| crystal | space group | functional | result |
|---|---|---|---|
| K2BaCaSb2 | Pmc21 | r2SCAN+rVV10 | electron effective mass along [100] 0.31 m₀; m_e*[001] 0.32 m₀; electron mass parallel to the b-axis 0.71 m₀ |
| thallium lanthanum iodide TlLaI | P-3m1 | r2SCAN+rVV10 | m_e* in the ab plane 0.66 m₀; m_e*[001] 2.3 m₀ |
| 1T-HfS2 | - | r2SCAN+rVV10 | m_e* in the ab plane 0.48 m₀; m_e*[001] 2.5 m₀ |
| K3SiS3 | C2/m | r2SCAN+rVV10 | electron mass parallel to the b-axis 0.41 m₀; effective electron mass at 6° to the [10−1] direction 0.51 m₀; effective electron mass at 10° to the [101] direction 3.1 m₀ |
| Rb2AsCl3F2 | P-1 | r2SCAN+rVV10 | m_n* at 10° to the bc-plane normal 0.81 m₀; effective electron mass along a direction 2° from [010] 0.87 m₀ |
| lithium titanium vanadium oxide Li2TiVO4 | P2/m | r2SCAN+U | electron mass parallel to the b-axis 0.79 m₀; m_n* at 2° to the bc-plane normal 2.5 m₀; m_e* at 2° from c 6.3 m₀ |
| CsRb3Ag2P2 | Pm | r2SCAN+rVV10 | electron mass parallel to the b-axis 0.26 m₀; effective electron mass at 15° to the [10−1] direction 0.55 m₀; effective electron mass at 13° to the [101] direction 0.68 m₀ |
| K2Li4SbAs | Pmm2 | r2SCAN | electron mass parallel to the b-axis 0.23 m₀; m_e*[001] 0.32 m₀; electron effective mass along [100] 0.39 m₀ |
| MgAl2Se2S2 | R-3m | r2SCAN+rVV10 | m_e* in the ab plane 0.33 m₀; m_e*[001] 1.1 m₀ |
| KH2Br | Pmmn | r2SCAN+rVV10 | electron effective mass along [100] 0.50 m₀; electron mass parallel to the b-axis 0.56 m₀; m_e*[001] 0.67 m₀ |
| intermetallic Cs3In5Ga4 | I-4m2 | r2SCAN | m_e* in the ab plane 0.10 m₀; m_e*[001] 0.26 m₀ |
| cesium potassium lutetium fluoride Cs2KLuF6 | I4/m | r2SCAN | m_e* in the ab plane 0.47 m₀; m_e*[001] 0.49 m₀ |